Calculated properties

crystal; space group; system; theory; result
WP; P-6m2; -; r2SCAN; "ab-plane ρ × λ 12.35 10⁻¹⁶ Ω m²; ρ_0 × λ (∥ c) 8.177 10⁻¹⁶ Ω m²"
hexagonal Ni3PdIn2; P-6m2; -; PBEsol; "ab-plane ρ × λ 10.41 10⁻¹⁶ Ω m²; ρ_0 × λ (∥ c) 15.33 10⁻¹⁶ Ω m²; VRH Poisson's ratio 0.351; v_L (polycrystal) 4.665 km/s; transverse elastic wave velocity in the polycrystal 2.234 km/s; elastic-constant Debye temperature T_D 297.9 K"
Ba; Im-3m; -2.4% uniaxial strain along [111]; r2SCAN; "ab-plane ρ × λ 24.65 10⁻¹⁶ Ω m²; ρ_0 × λ (∥ c) 26.27 10⁻¹⁶ Ω m²; E_strain 2.518 meV atom⁻¹; tension-positive uniaxial stress -0.510 GPa"
TiTaN2; P-6m2; on the lattice of HfTaN2; r2SCAN; "ab-plane ρ × λ 18.72 10⁻¹⁶ Ω m²; ρ_0 × λ (∥ c) 7.641 10⁻¹⁶ Ω m²"
hexagonal TaC2; P6/mmm; constrained to the TaB2 lattice; r2SCAN; "ab-plane ρ × λ 4.266 10⁻¹⁶ Ω m²; ρ_0 × λ (∥ c) 4.843 10⁻¹⁶ Ω m²"
Ta; Im-3m; +1% biaxial strain in the (001) plane, other dimensions held; PBE; "ab-plane ρ × λ 4.421 10⁻¹⁶ Ω m²; ρ_0 × λ (∥ c) 4.300 10⁻¹⁶ Ω m²; E_strain 4.492 meV atom⁻¹; average in-plane stress (σ_xx + σ_yy)/2 (tensile > 0) 4.025 GPa"
Ni3AgIn2; P-6m2; -; PBEsol; "ab-plane ρ × λ 14.91 10⁻¹⁶ Ω m²; ρ_0 × λ (∥ c) 11.20 10⁻¹⁶ Ω m²; VRH Poisson's ratio 0.327; v_L (polycrystal) 4.618 km/s; transverse elastic wave velocity in the polycrystal 2.340 km/s; elastic-constant Debye temperature T_D 307.9 K"
gamma-titanium aluminide; -; (001) in-plane biaxial strain of +3%; PBE; "ab-plane ρ × λ 8.345 10⁻¹⁶ Ω m²; ρ_0 × λ (∥ c) 11.04 10⁻¹⁶ Ω m²; E_strain 14.14 meV atom⁻¹; average in-plane stress (σ_xx + σ_yy)/2 (tensile > 0) 4.151 GPa"